Computed values

## bare Co(0001), ordered monolayer of the carboxylic acid C13H26O2 (R-COOH → RCOO* + ½ H2, R = dodecyl), 4.76 molecules per nm², 1 per cell
r²SCAN+rVV10 on rev-vdW-DF2 geometries results
remark: not checked against measurements; uncertain by about 0.2 μB
spin moment of the ferromagnetic slab after coating minus that before: 0.2 μB per molecule

## reaction Mo(PhEt)* + O* → Mo* + cyclo[C(CH2CH3)CHCH(O)CHCHCH]* on Mo(111), PhEt: ethylbenzene
rev-vdW-DF2 results
remark: the saddle is only one stage's, and another may be higher; DFT didn't follow the whole path; an earlier saddle may be higher
molybdenum-carbon distance in the activated complex (bond being broken): 2.64 Å
TS C···O distance (bond formation): 1.87 Å
transition-state imaginary-mode wavenumber with immobile slab atoms, sign dropped: 433 cm^-1
net Bader charge on the adsorbate in the activated complex: -1.72 e
ZPE correction to the forward barrier: -0.14 eV

## cubic Li₂RhAl in No. 216
RPBE + Boltzmann transport with electron-phonon scattering results
remark: the same calculation in r2SCAN missed its lab check on Hall coefficients for a constant mean free path
ordinary Hall coefficient R_0 in the weak-field limit at 295 K (negative for electron-like carriers): 0.476 ×10⁻¹⁰ m³/C
phonon-limited Hall mobility μ_H at 295 K: 6.2 cm²/Vs

## amorphous oxide with a metal composition of In:Ga:Zn = 3:1:1, Zn atom (bonded to 4 O at 1.90 to 2.14 Å), pristine, quenched model 4
HSE06 on r²SCAN geometries results
remark: such values missed their lab check; a learned potential made the glass
⁶⁷Zn NQCC (C_Q): 26.6 MHz